DFT results

orthorhombic ordered SrMg0.25Zn0.75 (space group Pmm2), Y dopant on a Sr site (Y_Sr) (next to 2 Mg and 5 Zn), 1 of 16 replaced / HSE06 / density of states within about 0.4 eV of the Fermi level 0.739 states/eV per atom